Simulation summary

crystal	space group	case	method	remark	result
SnBi4S7	P-3m1	+2.4% uniaxial strain along [11-20], other dimensions held	vdW-DF2	-	strain energy Es 3.822 meV atom⁻¹; uniaxial tensile stress (negative in compression) 1.795 GPa
NbRu2Al	No. 225	+1.5% biaxial strain in the (001) plane	DFT-LDA	-	electronic density of states near the Fermi level (within about 0.2 eV) 0.086 states/eV per atom; strain energy Es 8.915 meV atom⁻¹; average in-plane normal stress (+ tensile, − compressive) 7.005 GPa
CaIn4Bi2	C2/m	-	hybrid DFT (HSE06)	-	ΔHf -0.20 eV atom⁻¹
MgGeN2	R-3m	-	DFT (PBEsol)	-	V/N 9.5 Å3/atom
CaPdAlGe	No. 160	-	DFT (PBEsol)	-	ρ0λ averaged over transport directions 13.21 10⁻¹⁶ Ω m²; basal-plane ρλ 12.29 10⁻¹⁶ Ω m²; ρλ product along [001] 15.53 10⁻¹⁶ Ω m²; ν_VRH 0.283; longitudinal sound speed in the polycrystalline material 4.803 km/s; transverse wave speed cT in a polycrystalline solid 2.642 km/s
SnSi5C6	No. 157	-	PET-MAD-S 1.6 (machine-learned potential)	without LO-TO splitting	highest-frequency Γ mode without LO–TO splitting 855 1/cm
Sc2YN3	No. 59	-	PET-OMAD-S (machine-learned potential)	without LO-TO splitting	highest-frequency Γ mode without LO–TO splitting 635 1/cm
Sc2S	No. 186	-	hybrid DFT (HSE06)	-	minimum optical phonon frequency ω_min at the Γ point (imaginary modes negative) 52.07 1/cm
SrYAg2	P4/mmm	on the lattice of SrCaAg2	hybrid DFT (HSE06)	-	computed band-gap energy 0.00 eV
BaMg3La2	No. 123	-4.5% uniaxial strain along [110]	r2SCAN+D3(BJ)-ATM+SOC	-	electronic density of states near the Fermi level (within about 0.2 eV) 0.888 states/eV per atom; strain energy Es 9.803 meV atom⁻¹; uniaxial tensile stress (negative in compression) -2.050 GPa
HfZrB2	No. 38	-	DFT (PBEsol)	-	resistivity ρ at 300 K 22.7 micro-ohm cm
In3BP3Sb	No. 156	-	DFT-LDA	-	computed band-gap energy 0.00 eV
K3AuSeS	No. 161	-	SOGGA11	-	me* 0.54 mₑ
ZnCd3Te4	No. 156	-	PET-OMAD-S+D3(BJ) (machine-learned potential)	-	Voigt–Reuss–Hill shear modulus 14.37 GPa; Hill-averaged Young's modulus 39.08 GPa; stiffness matrix element C11 64.14 GPa; stiffness matrix element C12 38.46 GPa; stiffness matrix element C13 32.37 GPa; stiffness matrix element C33 82.89 GPa
Sr2CaZn	P4mm	-	DFT (PBEsol)	-	ρ0λ averaged over transport directions 22.36 10⁻¹⁶ Ω m²; basal-plane ρλ 23.17 10⁻¹⁶ Ω m²; ρλ product along [001] 20.90 10⁻¹⁶ Ω m²; ν_VRH 0.226; longitudinal sound speed in the polycrystalline material 3.436 km/s; transverse wave speed cT in a polycrystalline solid 2.045 km/s
Ta3VNb2Ru2	No. 69	-	PET-OMAD-S (machine-learned potential)	-	compression modulus 208 GPa